Computed values

Q: What does BLYP give for Cu$_{2}$Ag$_{2}$SO in Cmm2?
A: The electron effective mass m* is 0.53 m0.

Q: What does PBE+D3(BJ) give for a neutral Se vacancy defect in InGaSSe in P$\bar{6}$m2 (32-atom host supercell)?
A: The average displacement of first-nearest-neighbor atoms away from the defect site is -0.270 Å and the maximum change in position of a host atom is 0.278 Å.

Task: estimate the PBE result for Co substituting for Au in Au in Fm-3m (1 in 27).
Answer: lattice parameter along the a axis 4.140 Å, average distance from the dopant site to its 12 nearest neighbors 2.880 Å and change in cell volume per atom -1.096 %

Q: What does PBEsol give for the (10-10) surface of δ′-NbN in P63/mmc (5.0 Å film)?
A: The density of states within about 0.2 eV of the Fermi energy is 0.610 states/eV per atom.

Task: estimate the PBE+D3 result for LiAgGa$_{2}$Te$_{4}$ in I$\bar{4}$.
Answer: ΔH$_{f}$ -0.5 eV per atom

Task: estimate the r²SCAN result for Au substituting for Fe in BaFe$_{2}$Al$_{9}$ in P6/mmm (25% Au doping).
Answer: density of states within about 0.4 eV of the Fermi energy 0.330 states/eV per atom

Q: What does vdW-DF-C09 give for neutral Cu at an interstitial site in ordered CdAs$_{0.5}$P$_{1.5}$ in C2 (24-atom supercell, referenced to the pure elements) (remark: doubtful: it includes the strain energy of another functional's geometry)?
A: The formation energy is 0.9 eV.

Task: estimate the rev-vdW-DF2 result for Sn substituting for Sb in paraelectric antimony sulphoiodide (1 in every 8 substituted).
Answer: substitution energy 0.3 eV